Task: estimate the DFT (r2SCAN) result for CsMnSe2 (space group I-42d).
Answer: magnetization M 1.00 μB per atom

Task: estimate the r2SCAN+U result for CuCd2O3 (space group P2_1/c, monoclinic).
Answer: density 7.82 g cm⁻³ and ΔE vs. competing phases 88 meV per atom